First-principles data

Crystal & Space group & Functional & Calculated onset above band gap [eV] & Onset of direct absorption at 10 per μm [eV] & Direct absorption at 589 nm [per μm] & Efficiency of an ideal solar cell 0.5 μm thick by direct absorption [%] \\
\hline
ordered LiTa$_{0.5}$Nb$_{0.5}$OsSi & P$\bar{4}$m2, no. 115 & r²SCAN shifted to the HSE06 gap & 1.38 & 2.23 & 0.00 & 4.8 \\
RbK2Ag3Bi2 & R-3m & r²SCAN shifted to the HSE06 gap + SOC & 0.08 & 1.88 & 29 & 30.1 \\
CuMn$_3$Br$_8$ & C2/m, no. 12 & r²SCAN+U+rVV10 shifted to the HSE06 gap & 0.31 & 2.27 & 4.3 & 25.2 \\
Rb2Ga2Se3 & C2/m & r²SCAN+rVV10 shifted to the HSE06 gap & 0.08 & 3.11 & 1.1 & 19.2 \\
Na3Pb2USe6 & C2/m & r²SCAN+rVV10 shifted to the HSE06 gap & 0.15 & 2.50 & 3.2 & 22.9 \\
ordered Na$_{1.5}$Li$_{0.5}$PaS$_3$ & C2/m, no. 12 & r²SCAN shifted to the HSE06 gap & 0.00 & 4.65 & 0.00 & 14.5 \\
Cs$_2$Ca$_2$BiAs & P4mm, no. 99 & r²SCAN+rVV10 shifted to the HSE06 gap & 0.16 & 2.45 & 2.2 & 21.5 \\
K3Bi2ScTe6 & C2/m & r²SCAN+rVV10 shifted to the HSE06 gap & 0.19 & 2.31 & 0.00 & 14.7 \\
Ba$_2$Ce$_3$Se$_8$ & C2/m, no. 12 & r²SCAN+rVV10 shifted to the HSE06 gap & 0.15 & 2.07 & 12 & 21.8 \\
Pt2SnS6 & C2/m & r²SCAN+rVV10 shifted to the HSE06 gap & 0.33 & 2.54 & 0.00 & 14.1 \\
CuMnInTe3 & Cm & r²SCAN+rVV10 shifted to the HSE06 gap & 0.08 & 2.00 & 12 & 28.9 \\
Ba$_2$SiPo$_2$S$_2$ & P2$_1$/m, no. 11 & r²SCAN+rVV10 shifted to the HSE06 gap & 0.80 & 2.63 & 0.33 & 13.2 \\
Hf$_2$Pd$_2$InBi & I$\bar{4}$2d, no. 122 & r²SCAN shifted to the HSE06 gap + SOC & 0.51 & 1.33 & 48 & 9.0 \\
C13H10O4 & P-1 & r²SCAN+rVV10 shifted to the HSE06 gap & 0.06 & 2.99 & 0.00 & 5.4 \\
Ag$_2$Ti$_2$P$_2$S$_{11}$ & Pnma, no. 62 & r²SCAN+rVV10 shifted to the HSE06 gap & 0.62 & 2.65 & 0.25 & 17.0 \\
Na$_2$PbTcCl$_8$ & P2/m, no. 10 & r²SCAN+rVV10 shifted to the HSE06 gap & 0.05 & 2.93 & 4.8 & 24.0 \\